crystal	space group	system	method	theoretical energy band gap [eV]
orthorhombic Zn3Pt3Si2	Pmmm	at 8 GPa	WC	0.00